DFT results

According to r²SCAN, Sr3Cu4Al2 (space group C2/m) has a plasma frequency ωp of 3.51 eV, a root mean square (RMS) electron velocity on the Fermi surface of 4.88 ×10⁵ m/s, a ρλ of 21.9 ×10⁻¹⁶ Ω m², a minimum plasma frequency of 1.80 eV, a largest principal value of ωp of 4.76 eV and a product of resistivity and electron mean free path along the most favourable axis of 13.9 ×10⁻¹⁶ Ω m².